DFT results

crystal & symmetry & system & method & result \\
\hline
Si4CGe3 & #156 & (11-20)-oriented surface, 3.7 Å film & PBEsol & calculated E_g^dir 0.676 eV \\
ZrP2O6F2 & #164 & free-standing 2D crystal, 3 layers & rVV10 & calculated E_g^dir 4.142 eV \\
Sc2YN3 & #11 & (100)-oriented surface, 16.9 Å film & HSE06 & calculated E_g^dir 0.989 eV \\
Al3B2P4As & #8 & - & HISS+SOC & calculated E_g^dir 1.753 eV \\
Ba2CdAsBi & Cmc21 & (110) surface, 18.3 Å film & HISS & calculated E_g^dir 0.922 eV \\
TiMo2S6 & Cm & sheet, 1 layer & HISS & calculated E_g^dir 0.731 eV \\
SrCaI4 & P2/m & sheet, 1 layer & HISS+SOC & calculated E_g^dir 5.186 eV; harmonic mean of the directional hole effective masses 0.595 m0 \\
MgCu2In2S5 & Cm & (010) surface, 3.9 Å film & HSE06 & calculated E_g^dir 2.178 eV \\
Ag2TeS & #36 & (100)-oriented surface, 8.9 Å film & HSE06 & calculated E_g^dir 1.611 eV \\
Hg4MgSTe4 & #119 & (100)-oriented surface, 6.8 Å film & HSE06 & calculated E_g^dir 1.327 eV \\
Sb2STe2 & Pm & - & HSE06+D3 & calculated E_g^dir 0.596 eV; harmonic mean of the directional hole effective masses 0.134 m0 \\
ZrS2 & R-3m & - & HSE06+D3 & calculated E_g^dir 2.571 eV; harmonic mean of the directional hole effective masses 0.800 m0 \\